First-principles data

Q: What does PBEsol on HSE06 geometries give for nitrogen at the oxygen position next to an aluminum monovacancy in theta-alumina (spin-1/2 complex with net charge -3 and nearly Cs symmetry, on the aluminum and oxygen sites with 4 O and 3 Al neighbors at mean distances of 1.77 and 1.83 Å respectively)?
A: The net spin magnetization summed over all Al sites is 0.00 electrons, the net spin magnetization summed over all N sites is 0.86 electrons and the net spin magnetization summed over all O sites is 0.13 electrons.

Q: What does HSE06 give for scandium at the aluminum position next to a hydrogen interstitial defect in AlN (aluminum nitride) (0 charge state, S = 1/2, symmetry close to Cs) (remark: this charge is never the stable one)?
A: The net spin magnetization summed over all Al sites is 0.06 electrons, the net spin magnetization summed over all H sites is 0.53 electrons, the net spin magnetization summed over all N sites is 0.39 electrons and the net spin magnetization summed over all Sc sites is 0.02 electrons.